First-principles data

Meep, on r²SCAN run on Mn5ZnGa4 (P-1, no. 2), gap: HSE06, wavelength: 193, period: 100, width: 30, height: 150 finished: polarization extinction ratio (PER) of the wire grid at 193 nm = 20.3 dB, transmission of the wire grid at 193 nm = 33 %
Meep, on r²SCAN+rVV10 with the gap of HSE06 run on Pb4GeTeS4 (R3m, no. 160) finished: polarization extinction ratio (PER) of the wire grid at 193 nm = 9.5 dB, transmission of the wire grid at 193 nm = 24 %